Computed values

At the DFT-LDA level, CdSbO$_2$Cl (010) (P2$_1$/m) (6.0 Å thick) shows a calculated direct band gap of 2.449 eV.